Calculated properties

1. Ni8SiGe7 (Pm): SevenNet-0 (machine-learned potential) shear modulus (Hill average) 31.35 GPa, Young's modulus (Hill average) 87.33 GPa
2. CoPt (Pm-3m): DFT (PBEsol) (remark: without LO-TO splitting) highest zone-center phonon frequency 209 cm-1